Simulation summary

Compound	Space group	Method	Shear modulus of elasticity [GPa]	Young modulus [GPa]
Mg2Al2Te2S3	P-3m1	DFT-r2SCAN	16	40
MgHgCd2S4 (magnesium mercury cadmium sulfide)	I-42m	r2SCAN+rVV10	16	45
RhAg8 intermetallic	I4/mmm	DFT-r2SCAN	33	89
AgCd2GaSe4 (silver cadmium gallium selenide)	I-42m	r2SCAN+rVV10	16	43